First-principles data

BiMnCuSe3 (No. 11) / r2SCAN+rVV10 (remark: not the ground state) / magnetic moment 0.83 μB/atom
Ba3SnN (P63/mmc), (11-20) surface, 15.1 Å film / rev-vdW-DF2 / calculated band gap 0.00 eV
rutile TiO2, Ce atom occupying a Ti lattice site, on 1 of 8 sublattice sites / HSE06 (remark: doubtful: the cell isn't fully relaxed) / calculated widest gap near the Fermi level 3.757 eV / calculated gap between filled and empty levels 3.757 eV [experiment: undoped TiO2 (rutile, P42/mnm): band gap 3.0 eV]
Cs5Br3I2 (No. 12), Se atom occupying an I lattice site, on 1 of 6 sublattice sites / MS-PBEl / net spin moment of the cell 0.999 μB / largest spin moment on one atom 0.512 μB
SrLaAgS2Te (Cmcm), neutral Te interstitial, 36-atom cell / PBEsol / calculated widest gap near the Fermi level 1.004 eV / calculated gap between filled and empty levels 1.004 eV
MoKCs2Br6 (No. 225) / HSE06 / lattice constant a 11.49 Å / density 3.849 g/cm³ / mean distance to the nearest neighbour 2.948 Å / mean distance from Br to its nearest neighbour 2.598 Å
AlIr2Mg2 (No. 71), (100) slab, 3.9 Å thick film / r2SCAN / mean distance to the nearest neighbour 2.474 Å / distance between the film's outermost nuclei 2.353 Å / shortest distance between two atoms 2.369 Å
half-Heusler IrHfAs (No. 216) / PET-OMat-S+D3(BJ) (machine-learned potential) / bulk modulus 154 GPa
AlZnNi4Zr2 (No. 164), (10-10) slab, 3.5 Å thick film / LDA / work function 3.83 eV
Ga3P2As (P63mc) / HSE06 / calculated widest gap near the Fermi level 1.790 eV / calculated gap between filled and empty levels 1.790 eV
VScF6 (No. 225), neutral F vacancy, pure-element reservoirs, 32-atom supercell / r2SCAN (remark: doubtful: the run may have ended in a false, metastable or unconverged electronic or spin state) / formation energy 4.48 eV
ScPtGa (P-6m2), Mg substituting for Sc, 1 in 12 / PBEsol (remark: doubtful) / substitution energy 1.19 eV
SeO2 (No. 26), P atom occupying a Se lattice site (site 2 of 2), on 1 of 8 sublattice sites / LDA / net spin moment of the cell 1 μB / largest spin moment on one atom 0.244 μB
Zn2MgS2Se (No. 44), (100) slab, 3.9 Å thick film / HSE06 / calculated band gap 3.81 eV
WFr2Br6 (No. 225), (111) slab, 12.3 Å thick film / PBEsol / work function 4.00 eV
Al2B5N7 (No. 5) / vdW-DF-cx (remark: doubtful: it includes the strain energy of another functional's geometry) / formation energy -1.20 eV/atom
MnRh5Cu2 (I4/mmm), (100) surface, 3.8 Å film / r2SCAN (remark: doubtful) / surface energy 2.24 J/m2
CuYBaSe3 (No. 11), (010) slab, 6.1 Å thick film / HISS / ionization potential 5.16 eV
Rh2RuScB (No. 123), neutral Ru vacancy, pure-element reservoirs, 30-atom supercell / r2SCAN+rVV10 / formation energy 0.77 eV
PtCuAl (P-3m1) / MACE-MPA-0 (machine-learned potential) / volume 13.9 Å³/atom
Sn4CuCo (No. 123), (101) slab, 14.4 Å thick film / r2SCAN (remark: doubtful: the cells may be in different spin or electronic states, so their differences needn't come from the stated change) / work function 4.37 eV
Ga3Co2Ca (No. 63), Ge atom occupying a Ga lattice site (9-fold site), on 1 of 12 sublattice sites / HISS / density of states within about 0.4 eV of the Fermi level 0.336 states/eV per atom
SnTi3 (No. 221), Sc atom occupying a Ti lattice site, on 1 of 24 sublattice sites / LDA (remark: doubtful: it includes the strain energy of another functional's geometry) / substitution energy -0.10 eV
ZnSr2PAs, (100)-oriented film, approximately 14 Å thick, indexed in the ordered unit cell, with Sb on the outermost P sites / HSE06 / calculated band gap 0.00 eV